According to DFT (r2SCAN), Cu2ZrAs2 [P-3m1, no. 164] has a volume per atom of 17.1 Å³/atom.

According to hybrid DFT (HSE06), BeAg2SnTe3Se [P1, no. 1] has a volume per atom of 28.8 Å³/atom.